Task: estimate the r2SCAN molecular dynamics result for one impact of a neutral 50 eV Ar atom on (0001) surface of α-quartz SiO<sub>2</sub> bearing 9.7 geminal silanols per nm² (incident along the normal, aimed at a point 0.1 Å from the highest Si atom, on a line that passes 1.36 Å from O at the top and 1.42 Å from O 0.2 Å below the top, slab at 0 K, depths below the host's highest atom, negative above it) (remark: the total energy wasn't well conserved; one trajectory, not a mean).
Answer: gain in potential energy (at 36 fs) 20.63 eV, gain in potential energy (at 59.4 fs) 29.00 eV, gain in potential energy (at 82 fs) 31.49 eV, gain in potential energy (at 104.8 fs) 33.18 eV, gain in potential energy (at 127.7 fs) 30.63 eV and gain in potential energy (at 149.6 fs) 27.75 eV

Q: What does HSE06 give for an O atom (bonded to 3 Hf at 2.04 to 2.07 Å; 2.6 Å from the defect's centre; 3.6 Å into the amorphous HfO2 from the interface) at an O vacancy (charge 0; 5.3 Å into the amorphous HfO2 from the interface) in a stack of HfO<sub>2</sub>/Si(001) stack (remark: one small model of the interface)?
A: The intrinsic-atomic-orbital (IAO) charge of O (ground state) is -0.73 e.

Q: What does rev-vdW-DF2 give for the reaction Ru(dmpd)* → Ru* + dmpd* on Ru(10-15) precovered with 13.3 O per nm² (1.35 nm² cell, dmpd: 2,4-dimethylpentadienyl) (remark: this method missed its lab check on clean surfaces' barriers; the surface itself rearranges; the layer rearranges into a higher form than its reference, and a lower one may exist; the search may have missed a lower arrangement of the layer; the clean surface was searched harder than the layer; only an estimate, as no saddle converged; it binds differently on the clean surface; the clean surface's value is doubtful)?
A: The energy of the transition state less that on the clean surface, both relative to the gas is 4.92 eV.

Task: estimate the RPBE//rev-vdW-DF2 result for Al(CH3)2Cl adsorbed on Al-terminated Al3Ti(110) precovered with 6.4 I per nm² (1.4 nm² cell) (remark: the same calculation in rev-vdW-DF2 missed its lab check on clean surfaces; the surface itself rearranges; the layer rearranges into a lower form than its reference; an adsorbed state may be short-lived).
Answer: adsorption energy (negative if bound) 0.56 eV

Q: What does r2SCAN give for a Ga atom (bonded to 4 O at 1.81 to 1.86 Å) in amorphous In-Ga-Zn oxide (In:Ga:Zn = 3:1:1) (defect-free, quenched sample 6) (remark: such values missed their lab check; a learned potential made the glass)?
A: The quadrupole coupling C_Q of ⁷¹Ga is 15.7 MHz and the field-gradient asymmetry η is 0.65.

Q: What does PBEsol give for a rutile TiO<sub>2</sub> supercell of 12 formula units with 3 Ti replaced by B and another 1 B added interstitially (lowest arrangement found, stress-free, space group P1, the ideal rutile cell's axes a ≤ b) (remark: not checked against measurements; the rutile cell is partly reconstructed; the rutile cell can't hold a distortion that may lower it; the cell is polar, so this may be a frozen ferroelectric's response; undoped rutile TiO2 comes out much too soft; includes local shifts around the defects)?
A: The ionic polarization from formal charges is 40.1 μC/cm².

Q: What does LC-ωPBE-D3(BJ)/SMD//B3LYP-D4 give for aqueous-phase Ge–O bond scission in the cluster model Ge(GeH<sub>3</sub>)<sub>2</sub>(OH)–OGeH<sub>3</sub> of native GeOx, etchant HCl (3 further explicit waters, etchant at 1 mol/L, its parts already together, associative path) (remark: this method missed its lab check)?
A: The Gibbs energy barrier at 25 °C (largest rise from the reactants or any minimum reached first) is 20.5 kJ/mol and the log10 of the Eyring rate per bond in s⁻¹ (25 °C, 1 mol/L of preassociated etchant) is 9.2.

Q: What does r2SCAN give for a Ga atom (bonded to 4 O and 1 H; to 4 O without the defect; 1.73 Å from the defect) at an O vacancy holding one H (charge +1; as H on metal; the missing O was bonded to 1 In and 2 Ga; nearest metals Ga at 1.7 Å, Ga at 1.8 Å, In at 2.6 Å, Ga at 3.3 Å and In at 3.7 Å) in amorphous In-Ga-O with In:Ga = 1:5 (remark: such values missed their lab check; a learned potential made the glass)?
A: The quadrupole coupling C_Q of ⁷¹Ga is 16.5 MHz and the field-gradient asymmetry η is 0.15.

Q: What does r2SCAN+rVV10 give for a C atom (bonded to H and 2 C) of intact adsorbed Pt(MeCp)Me3 on adsorbate-free β-Si<sub>3</sub>N<sub>4</sub>(0001) (coverage 0.67 per nm²) (remark: the surface is metastable, as it has a lower form; partly dissociated, with a bond stretched by over 18%; at best metastable, as a reacted form is lower)?
A: The bond length C-H is 1.08 Å, the shortest bond length C-C is 1.36 Å, the longest bond length C-C is 1.49 Å and the height above the adsorbate-free surface's top heavy atom is 2.5 Å.

Task: estimate the rev-vdW-DF2//r2SCAN+rVV10 result for the reaction Sn(OCH3)3* + F* → Sn vacancy + SnF(OCH3)3(g) at a top Sn atom (originally bonded to 5 O and 1 F) on fluorinated rutile SnO<sub>2</sub>(110) (9.3 F/nm²) (1.29 nm² cell) (remark: not checked against measurements; a state may be metastable; sensitive to the slab's thickness; the last uptake includes an O atom's return to its site).
Answer: desorption energy of the etch product 2.90 eV

Task: estimate the LAK on r2SCAN geometries result for an O atom (bonded to 1 In and 2 Ga; 2.36 Å from the defect) at an O vacancy with one H 2.1 Å away (charge -1; as H on metal; the missing O was bonded to 1 In and 2 Ga; the metals nearest to the vacant site are Ga at 1.4 Å, In at 1.7 Å, Ga at 2.5 Å, Ga at 3.4 Å and Ga at 3.4 Å) in amorphous In-Ga-O with In:Ga = 1:1 (remark: such values missed their lab check; a learned potential made the glass; the structure isn't a minimum in HSE06; metals trap two of the electrons, and in HSE06 such forms are almost never as stable as charge +1).
Answer: quadrupole coupling C_Q of ¹⁷O 3.88 MHz

Task: estimate the r2SCAN result for hydrogen impurity at the CSL Σ5 (310)[001] symmetric tilt boundary in fcc aluminum (most stable interstitial site, one solute atom per 1.01 nm²) (remark: this method missed its lab check).
Answer: segregation energy from an interstitial site in bulk Al (negative if bound) -0.37 eV